Calculated properties

formula & symmetry & functional & electronic DOS in a window of about ±0.2 eV centered on the Fermi energy [states/eV per atom] \\
\hline
Ti2Co4AlIr & P4/mmm, tetragonal & optB86b-vdW & 0.756 \\